{"formula": "LaInO3", "sg": "P63/mmc", "xc": "PBEsol", "enthalpy of formation [eV per atom]": -2.6}
{"formula": "scandium nickel platinum selenide Sc4Ni3PtSe14", "sg": "R-3m", "xc": "mBEEF", "remark": "doubtful: it includes the strain energy of another functional's geometry", "enthalpy of formation [eV per atom]": -0.8}
{"formula": "RuSb", "sg": "Pnma", "xc": "PET-OMat-S (machine-learned potential)", "enthalpy of formation [eV per atom]": -0.1}
{"formula": "Fe5Co4", "sg": "I4/mmm", "xc": "PET-OMat-S (machine-learned potential)", "enthalpy of formation [eV per atom]": 0.0}